crystal & theory & remark & vibrational thermal conductivity at 100 K in the Allen–Feldman model [W m⁻¹ K⁻¹] & vibrational thermal conductivity at 150 K in the Allen–Feldman model [W m⁻¹ K⁻¹] & vibrational thermal conductivity at 200 K in the Allen–Feldman model [W m⁻¹ K⁻¹] & vibrational thermal conductivity at 250 K in the Allen–Feldman model [W m⁻¹ K⁻¹] & vibrational thermal conductivity at 400 K in the Allen–Feldman model [W m⁻¹ K⁻¹] & vibrational thermal conductivity at 500 K in the Allen–Feldman model [W m⁻¹ K⁻¹] \\
\hline
Zr0.47Al0.31Hf0.11Y0.11O1.486N0.203 glass & r²SCAN+rVV10 & a learned potential made the glass; this method failed its lab check; its conductivities tend to be low & 0.459 & 0.659 & 0.807 & 0.915 & 1.09 & 1.14 \\